Calculated properties

r2SCAN predicts that an O vacancy with added H near the interface of amorphous SiO<sub>2</sub> on β-Ga<sub>2</sub>O<sub>3</sub>(-201) (1.0 Å inside β-phase Ga<sub>2</sub>O<sub>3</sub> from interface #1) (remark: one site in one model; a nearby site is lower; a lower state of another sort isn't counted; the passivant doesn't stay bonded at the defect; its depth differs with its charge; not checked against measurements) has a binding energy (positive if bound) relative to a free H atom (Fermi level at mid-gap of β-Ga2O3) of 4.18 eV.
RPBE//r2SCAN+rVV10 predicts that the reaction Zr* + PMe3(g) → Zr(PMe3)* at a top Zr atom (originally bonded to 6 F) on glassy ZrF<sub>4</sub> (surface unit cell of 1.39 nm²) (remark: not checked against measurements; one site of one small amorphous model) has an energy of reaction for ligand uptake of -0.43 eV.
r2SCAN gives an O atom (bonded to 2 In and 2 Zn; 3.41 Å from the defect) at an O vacancy (charge 0; the missing O was bonded to 3 In and 1 Zn; nearest metals In at 2.0 Å, In at 2.1 Å, In at 2.5 Å, Zn at 2.8 Å and In at 3.0 Å) in amorphous In-Zn oxide (In:Zn = 2:1) (remark: such values missed their lab check; a learned potential made the glass; it may ionize in a larger cell; the sign means little, as η is near 1) a C_Q(¹⁷O) of -2.45 MHz and an asymmetry parameter of the nuclear quadrupole interaction of 0.90.
LDA gives polar orthorhombic HfO<sub>2</sub> whose cation sites are 12.5% Y and 6.25% Ti, with 3.12% of the O sites vacant to compensate (zero external stress, single Hf<sub>26</sub>Y<sub>4</sub>Ti<sub>2</sub>O<sub>62</sub> SQS cell, lowest-lying free (unconstrained) switching path found, 32-f.u. cell) (remark: not checked against measurements; the polar phase is strongly distorted) an energy barrier for polarization reversal of 56.1 meV per formula unit.
r2SCAN predicts that the (10-10) hafnium diboride surface (P6/mmm, #191) (isostructural with AlB<sub>2</sub>, relaxed (1×1) slab 16.3 Å thick, cleaved at a 0.91 Å layer spacing, the two surfaces terminated by Hf and B respectively) (remark: r2SCAN probably overstates the clean faces' magnetism) has a WF (on the side cut with Hf outermost) of 4.01 eV and a WF (on the side cut with B outermost) of 4.74 eV.
r2SCAN gives Si on C's site near the interface of SiO2 on 4H-SiC(1-100) (0.7 Å into the 4H-SiC from interface 1, at a site bonded to 4 Si) (remark: one site in one model; includes a wider rearrangement of the stack; a charge may be bound only by the small cell; the same calculation in HSE06 missed its lab check) a (+1/0) charge transition level above the VBM of 4H-SiC of 0.35 eV.
rev-vdW-DF2 predicts that a 3-atom Bi cluster on β-Si<sub>3</sub>N<sub>4</sub>(10-10) with 4.5 NH<sub>2</sub> and 4.5 NH per nm² (adsorption only, no surface reaction) (remark: the same calculation in r2SCAN+rVV10 missed its lab check) has an energy change on going from the flat-lying to the heaped or upright form of -0.11 eV.
r2SCAN+rVV10 gives a 6-layer stack of BN in Ab Bc Ca Ab Bc Ab stacking (atomic planes listed from the bottom, A/B/C for anions and a/b/c for cations) a lattice parameter fixed to that of the isolated monolayer of 2.498 angstrom, a potential step (top vacuum minus bottom vacuum) of 373.9 mV and an out-of-plane polarization P_2D (positive upward) of 3.311 pC/m.